Simulation summary

We ran scalar-relativistic CCSD(T) on a single gas-phase pair of neutral H and Ar atoms (lowest electronic state found, relative to the separate atoms) (remark: not checked against measurements) and found that its interatomic potential at 1.2 Å is 3.767 eV, its interatomic potential at 1.3 Å is 2.861 eV, its interatomic potential at 1.4 Å is 2.181 eV, its interatomic potential at 1.5 Å is 1.664 eV, its interatomic potential at 1.6 Å is 1.266 eV and its interatomic potential at 1.8 Å is 0.726 eV. We ran harmonic transition-state theory on rev-vdW-DF2 on the bond scission step Si(CH3)3(OC(CF3)(CHC(CF3)(O)))(ad) → Si(CH3)2(OC(CF3)(CHC(CF3)(O)))(ad) + CH3(ad) at the (0001) face of Ru (remark: this method missed its lab check on barriers) and found that its log10 kf(200 °C) in s⁻¹ is 3.6, its log10 kf(300 °C) in s⁻¹ is 5.1, its log10 kf(400 °C) in s⁻¹ is 6.2, its log10 of the reverse rate coefficient in s⁻¹ per surface site at 300 °C, for unit coverages of the reacting species is -0.1 and its log10 of the reaction probability per gas-surface collision at 300 °C is 0.0. When the gas-phase reaction LaCp2(SMe) → LaCp2 + SMe is calculated with a collision-limit estimate on ωB97M-V//PBE0-D3(BJ) (remark: not checked against measurements), the log10 of the upper limit to the high-pressure-limit rate constant (s⁻¹) at 200 °C is -23.6, the log10 of the upper limit to the high-pressure-limit rate constant (s⁻¹) at 300 °C is -16.4 and the log10 of the upper limit to the high-pressure-limit rate constant (s⁻¹) at 400 °C is -11.3. We ran r2SCAN+rVV10 on a freestanding (101)-oriented tetragonal Hf0.5Zr0.5O2 (P42/nmc) thin film with a thickness of 3 cation layers (indexed on a 3.6 × 3.6 × 5.2 Å cell, Hf and Zr in alternate planes, with 4 H2O taken up on each face per 45 Å² cell) (remark: not checked against measurements; it may have no barrier to the lower form; sensitive to the arrangement of H; only metastable) and found that its mean cation–O bond length for 3-coordinate O on the lower-vacuum-level side is 2.08 angstrom, its Bader charge averaged over O sites bound to 3 cations on the face of lower vacuum level is -1.29 e, its mean cation–O bond length for 4-coordinate O on the lower-vacuum-level side is 2.25 angstrom, its Bader charge averaged over O sites bound to 4 cations on the face of lower vacuum level is -1.33 e, its mean bond distance of OH attached to 1 cation on the side with the lower vacuum level is 2.10 angstrom and its avg. Bader charge of 1-fold cation-coordinated OH on the slab face with lower E_vac is -0.70 e.